DFT results

We ran LDA on C9H9ClN2O2 (P-1) (under biaxial strain of +2.4% in the (001) plane) and found that its me* is 2.66 m_e. When tantalum rhenium sulfide (Ta2ReS6) (Cm) is calculated with vdW-DF3-opt2, the volume per atom is 18 Å³ per atom. When Li2MnCl4 (I-4) (spins parallel) is calculated with PBEsol, the total magnetic moment per atom is 0.7 Bohr magnetons per atom. When Al4GaBP6 (Cm) is calculated with optB88-vdW, the direction-averaged hole mass mh (harmonic mean) is 0.389 m_e.